Calculated properties

r²SCAN+SOC predicts that p-type conduction in triclinic Na$_2$SnGe$_2$O$_6$(OH)$_2$ (space group P$\bar{1}$) (remark: The holes are so heavy that they may hop rather than move in bands, which the calculation assumes) has a thermoelectric power at 600 K and a carrier density of 1e+18 cm⁻³ of 777 μV/K, a thermoelectric power at 600 K and a carrier density of 1e+19 cm⁻³ of 579 μV/K, a thermoelectric power at 600 K and a carrier density of 1e+20 cm⁻³ of 380 μV/K and a thermoelectric power at 600 K and a carrier density of 1e+21 cm⁻³ of 176 μV/K. r²SCAN predicts that monoclinic Ga$_3$SiCN$_3$ (space group Pm) (temp. 300 K) has a Λ$_{median}$ of heat-carrying phonons of 800 nm, a median group velocity of heat-carrying phonons of 4.6 km s⁻¹ and a median τ of heat-carrying phonons of 150 ps. r²SCAN+rVV10 gives Hg3Se2Cl2 (space group I213) (at 300 K) a force from third-order IFCs as % of that from second-order IFCs at classical thermal displacements of 22, a 4ph percentage of the scattering rate of heat-carrying modes of 29 and a percentage contribution of tunneling to thermal conductivity of 20. r²SCAN+SOC gives holes in WSe2 (space group P-6m2) (remark: The undoped crystal's own electrons and holes change the coefficient by 10 μV/K or more up to 10¹⁸ per cm³ at 900 K, and the second set's often at heavier doping and lower temperature too. Those values hang on the gap, and on giving electrons and holes the same relaxation time. r2SCAN usually makes a gap too narrow. HSE06 gives these bands a gap of 1.46 eV) a thermoelectric power at room temperature and a carrier density of 1e+18 cm⁻³ of 515 μV/K, a thermoelectric power at room temperature and a carrier density of 1e+19 cm⁻³ of 322 μV/K, a thermoelectric power at room temperature and a carrier density of 1e+20 cm⁻³ of 157 μV/K and a thermoelectric power at room temperature and a carrier density of 1e+21 cm⁻³ of 40 μV/K.